DFT results

When the aqueous equilibrium [Ni(SO4)(H2O)5] ⇌ [Ni(SO4)(OH)(H2O)4]⁻ + H⁺ (ligand, in any protonation state: sulfate) is calculated with r2SCAN-D4/SMD//B3LYP-D4 with no outer waters and a literature proton hydration energy (remark: the same calculation in ωB97M-V/SMD missed its lab check; the method's mean absolute error on like measurements is 4.0 log units), the pK_a at 25 °C is 13.3.

We ran ωB97M-V/SMD//B3LYP-D4 with no outer waters and a literature proton hydration energy on the aqueous equilibrium [Cr(NH3)3(H2O)3]³⁺ ⇌ [Cr(NH3)3(OH)(H2O)2]²⁺ + H⁺ (remark: this method missed its lab check; the method's mean absolute error on like measurements is 4.1 log units) and found that its pK_a at 25 °C is -2.5 and its standard Gibbs free energy change for the reaction at 25 °C is -14.4 kJ mol⁻¹.

We ran ωB97M-V/SMD//B3LYP-D4 with no outer waters and a literature proton hydration energy on the deprotonation of [Au(OH)3(H2O)] to [Au(OH)4]⁻ and H⁺ in aqueous solution (remark: this method missed its lab check; the method's mean absolute error on like measurements is 4.1 log units) and found that its pK_a at 25 °C is 1.4 and its standard Gibbs free energy change for the reaction at 25 °C is 8.3 kJ mol⁻¹.

When the aqueous equilibrium [Ga(OH)(H2O)5]²⁺ ⇌ [Ga(OH)2(H2O)4]⁺ + H⁺ is calculated with PBE0-D3(BJ)/SMD//B3LYP-D4 with 12 explicit outer waters (remark: the same calculation in ωB97M-V/SMD missed its lab check; the method's mean absolute error on like measurements is 2.2 log units; a structure keeps a stray imaginary mode), the pK_a at 25 °C is 3.1.

We ran ωB97M-V/SMD//B3LYP-D4 with 12 explicit outer waters on the deprotonation of CH4N5⁺ to CH3N5 and H⁺ in aqueous solution (ligand, in any protonation state: 5-aminotetrazolate) (remark: the method's mean absolute error on like measurements is 1.1 log units; a structure keeps a stray imaginary mode) and found that its pK_a at 25 °C is 0.5 and its standard Gibbs free energy change for the reaction at 25 °C is 3.0 kJ mol⁻¹.

We ran DLPNO-CCSD(T)/CBS//B3LYP-D4 plus ωB97M-V/SMD solvation with no outer waters and a literature proton hydration energy on the dissociation of aqueous [TiO(C2H5NO2)(H2O)4]²⁺ into [Ti(C2H5NO2)(OH)3(H2O)2]⁺ and H⁺ (ligand, in any protonation state: glycinate) (remark: the same calculation in ωB97M-V/SMD missed its lab check; the method's mean absolute error on like measurements is 4.4 log units) and found that its pK_a at 25 °C is 5.9.

We ran DLPNO-CCSD(T)/CBS//B3LYP-D4 plus ωB97M-V/SMD solvation with no outer waters and a literature proton hydration energy on the loss of H⁺ from the monoanion C8H5O4⁻ to form the dianion C8H4O4²⁻ in water (ligand, in any protonation state: phthalate) (remark: the same calculation in ωB97M-V/SMD missed its lab check; the method's mean absolute error on like measurements is 3.2 log units) and found that its pK_a at 25 °C is 7.5.

We ran r2SCAN-D4/SMD//B3LYP-D4 with 12 explicit outer waters on the aqueous equilibrium [Cd(OH)3(H2O)2]⁻ ⇌ [Cd(OH)4]²⁻ + H2O + H⁺ (remark: the same calculation in ωB97M-V/SMD missed its lab check; the method's mean absolute error on like measurements is 2.6 log units) and found that its pK_a at 25 °C is 12.5.

When the ionization equilibrium [Ge(OH)(H2O)2]⁺ ⇌ H⁺ + [Ge(OH)2(H2O)] in aqueous media is calculated with r2SCAN-D4/SMD//B3LYP-D4 with 12 explicit outer waters (remark: the same calculation in ωB97M-V/SMD missed its lab check; the method's mean absolute error on like measurements is 2.6 log units), the pK_a at 25 °C is -0.2.

When the solution-phase equilibrium [WF6(OH)]⁻ ⇄ [WOF6]²⁻ + H⁺ (solvent: water) is calculated with ωB97M-V/SMD//B3LYP-D4 with no outer waters and a literature proton hydration energy (remark: this method missed its lab check; the method's mean absolute error on like measurements is 4.1 log units), the pK_a at 25 °C is -8.5 and the standard Gibbs free energy change for the reaction at 25 °C is -48.6 kJ mol⁻¹.

When the reversible dissociation of C4H6O5(aq) to C4H5O5⁻(aq) and H⁺(aq) (ligand, in any protonation state: L-malate) is calculated with ωB97M-V/SMD//B3LYP-D4 with 12 explicit outer waters plus a DLPNO-CCSD(T) correction found without them (remark: the method's mean absolute error on like measurements is 1.0 log units), the pK_a at 25 °C is 6.7.

We ran PBE0-D3(BJ)/SMD//B3LYP-D4 with no outer waters and a literature proton hydration energy on the aqueous equilibrium [Y(H2O)8]³⁺ ⇌ [Y(OH)(H2O)7]²⁺ + H⁺ (remark: the same calculation in ωB97M-V/SMD missed its lab check; the method's mean absolute error on like measurements is 4.1 log units) and found that its pK_a at 25 °C is 9.3.

We ran r2SCAN-D4/SMD//B3LYP-D4 with no outer waters and a literature proton hydration energy on the deprotonation of [MoOF4(HF)] to [MoOF5]⁻ and H⁺ in aqueous solution (remark: the same calculation in ωB97M-V/SMD missed its lab check; the method's mean absolute error on like measurements is 4.0 log units) and found that its pK_a at 25 °C is -12.6.

When the reversible dissociation of C6H9NO6(aq) to C6H8NO6⁻(aq) and H⁺(aq) (ligand, in any protonation state: nitrilotriacetate) is calculated with r2SCAN-D4/SMD//B3LYP-D4 with no outer waters and a literature proton hydration energy (remark: the same calculation in ωB97M-V/SMD missed its lab check; the method's mean absolute error on like measurements is 3.4 log units), the pK_a at 25 °C is 2.4.

When the aqueous equilibrium [CoCl5(H2O)]²⁻ ⇌ [CoCl5(OH)]³⁻ + H⁺ is calculated with ωB97M-V/C-PCM//B3LYP-D4 with no outer waters and a literature proton hydration energy (remark: the same calculation in ωB97M-V/SMD missed its lab check; a closed shell was kept, though an open one is lower; a species may have a lower form), the pK_a at 25 °C is 13.5.

When the dissociation of aqueous [AlCl(H2O)5]²⁺ into [AlCl(OH)(H2O)4]⁺ and H⁺ is calculated with ωB97M-V/SMD//B3LYP-D4 with 12 explicit outer waters plus a DLPNO-CCSD(T) correction found without them (remark: the same calculation in ωB97M-V/SMD missed its lab check; the method's mean absolute error on like measurements is 1.9 log units), the pK_a at 25 °C is 5.2.

When the deprotonation of [Zr(HPO4)(OH)2(H2O)3] to [Zr(HPO4)(OH)3(H2O)2]⁻ and H⁺ in aqueous solution (ligand, in any protonation state: phosphate) is calculated with r2SCAN-D4/SMD//B3LYP-D4 with no outer waters and a literature proton hydration energy (remark: the same calculation in ωB97M-V/SMD missed its lab check; the method's mean absolute error on like measurements is 4.0 log units), the pK_a at 25 °C is 2.9.

We ran LC-ωPBE-D3(BJ)/SMD//B3LYP-D4 with no outer waters and a literature proton hydration energy on the deprotonation of [SnF3(OH)(H2O)2] to [SnF3(OH)2(H2O)]⁻ and H⁺ in aqueous solution (remark: the same calculation in ωB97M-V/SMD missed its lab check; the method's mean absolute error on like measurements is 4.1 log units) and found that its pK_a at 25 °C is 1.6.

When the loss of H⁺ and H2O from [Mn(OH)(H2O)5]⁺ to give [Mn(OH)2(H2O)3] in water is calculated with r2SCAN-D4/SMD//B3LYP-D4 with no outer waters and a literature proton hydration energy (remark: the same calculation in ωB97M-V/SMD missed its lab check; the method's mean absolute error on like measurements is 4.0 log units), the pK_a at 25 °C is 11.7.

When the aqueous protolysis reaction [Ga(C3H4N2)(H2O)5]³⁺ ⇄ [Ga(C3H4N2)(OH)(H2O)4]²⁺ + H⁺ (ligand, in any protonation state: pyrazole) is calculated with ωB97M-V/SMD//B3LYP-D4 with no outer waters and a literature proton hydration energy (remark: this method missed its lab check; the method's mean absolute error on like measurements is 4.1 log units), the pK_a at 25 °C is -4.5 and the standard Gibbs free energy change for the reaction at 25 °C is -25.9 kJ mol⁻¹.

We ran ωB97M-V/C-PCM//B3LYP-D4 with no outer waters and a literature proton hydration energy on H⁺ release from aqueous [Ag(NH3)(H2O)3]⁺ yielding dissolved [Ag(NH3)(OH)] plus 2 H2O (remark: the same calculation in ωB97M-V/SMD missed its lab check) and found that its pK_a at 25 °C is 10.0.

When the loss of H⁺ from the monoanion C2H3O2S⁻ to form the dianion C2H2O2S²⁻ in water (ligand, in any protonation state: thioglycolate) is calculated with ωB97M-V/SMD//B3LYP-D4 with no outer waters and a literature proton hydration energy (remark: this method missed its lab check; the method's mean absolute error on like measurements is 3.0 log units), the pK_a at 25 °C is 18.0 and the standard Gibbs free energy change for the reaction at 25 °C is 103.0 kJ mol⁻¹.

When the deprotonation of [Sc(OH)3(H2O)3] to [Sc(OH)4(H2O)2]⁻ and H⁺ in aqueous solution is calculated with PBE0-D3(BJ)/SMD//B3LYP-D4 with no outer waters and a literature proton hydration energy (remark: the same calculation in ωB97M-V/SMD missed its lab check; the method's mean absolute error on like measurements is 4.1 log units), the pK_a at 25 °C is 14.8.

We ran LC-ωPBE-D3(BJ)/SMD//B3LYP-D4 with no outer waters and a literature proton hydration energy on the dissociation of aqueous [V(OH)(H2O)5]²⁺ into [V(OH)2(H2O)4]⁺ and H⁺ (remark: the same calculation in ωB97M-V/SMD missed its lab check; the method's mean absolute error on like measurements is 4.1 log units) and found that its pK_a at 25 °C is 2.7.